Simulation summary

When C14H4Se12 (space group P21) (on the lattice of C14H4S12) is calculated with mTASK, the hole mass (harmonic mean over directions) is 0.954 m_e.
When SnBr2O3S2 (space group P3121) is calculated with TM, the hole mass (harmonic mean over directions) is 1.098 m_e.
We ran HSE06 on monoclinic Cs2Rb2AuBr2Cl (space group #10) (remark: doubtful) and found that its hole mass (harmonic mean over directions) is 2.178 m_e.
When triclinic C3H6N8 (space group #2) (at 3 GPa) is calculated with HSE06+D3(BJ) (remark: doubtful), the hole mass (harmonic mean over directions) is 2.764 m_e.
When trigonal RbAgSiF6 (space group #149) is calculated with PBEsol+D3(BJ) (remark: doubtful), the hole mass (harmonic mean over directions) is 7.891 m_e.
When CsGaSe2 (space group C2/c) is calculated with SOGGA, the hole mass (harmonic mean over directions) is 1.174 m_e, the shear modulus (Hill average) is 7.20 GPa, the Young's modulus (Hill average) is 18.39 GPa, the Poisson's ratio (Hill average) is 0.276 and the longitudinal speed of sound in a polycrystal is 2.257 km/s.
When monoclinic NaHgSe (space group #12) (uniaxial strain ε = +2% along [001]) is calculated with TASK, the hole mass (harmonic mean over directions) is 0.629 m_e.
We ran AM05 on rhombohedral KAgC2N2 (space group #166) (uniaxial strain ε = -2% along [1-100]) (remark: doubtful) and found that its hole mass (harmonic mean over directions) is 2.734 m_e.
We ran GFN1-xTB (tight binding) on Si2C3 (space group C2/m) (+2% uniaxial strain along [100]) and found that its hole mass (harmonic mean over directions) is 0.404 m_e, its energy relative to the unstrained cell is 3.524 meV/atom and its uniaxial stress, positive in tension is 3.981 GPa.
We ran r²SCAN on monoclinic Bi2AlS4I (space group #12) (remark: doubtful) and found that its hole mass (harmonic mean over directions) is 0.912 m_e.
We ran PBEsol on tetragonal Na2ZnSiSe4 (space group #82) and found that its hole mass (harmonic mean over directions) is 0.497 m_e.
We ran PBEsol on chalcopyrite CuBSe2 (at 12 GPa) and found that its hole mass (harmonic mean over directions) is 0.325 m_e.
We ran r2SCAN+D3(BJ) on trigonal HfSn4Se10 (space group #164) (+1.5% (0001) biaxial strain, out-of-plane dimension fixed) and found that its hole mass (harmonic mean over directions) is 0.814 m_e, its energy relative to the unstrained cell is 4.923 meV/atom and its mean in-plane stress, positive in tension is 2.010 GPa.
When monoclinic Mg2ZrGeN4 (space group #10) is calculated with r²SCAN, the hole mass (harmonic mean over directions) is 0.430 m_e.
We ran TASK on NiAs-type barium oxide (at 16 GPa) (remark: doubtful) and found that its hole mass (harmonic mean over directions) is 1.018 m_e.
We ran r²SCAN on hexagonal Rb2AgCuTe2 (space group #187) (in the unit cell of K2AgCuTe2) and found that its hole mass (harmonic mean over directions) is 0.200 m_e, its shear modulus (Hill average) is 20.85 GPa, its Young's modulus (Hill average) is 52.93 GPa, its elastic constant C11 is 85.89 GPa and its elastic constant C12 is 38.90 GPa.